First-principles data

V2O (P-3m1, no. 164) (in the Ti2O lattice) was studied in r²SCAN, where its DOS within ~0.2 eV of E_F equals 1.376 states/eV per atom and its Fermi velocity averaged over the Fermi surface equals 2.539 10⁵ m/s. Within HSE03, Ni2PtMn (P4/mmm, no. 123) (in the MnPtPd2 lattice) is found to have a DOS within ~0.2 eV of E_F of 0.335 states/eV per atom, a spin polarization ratio near the Fermi energy of -16.71 % and a largest local magnetic moment (spin contribution) of 4.374 μB.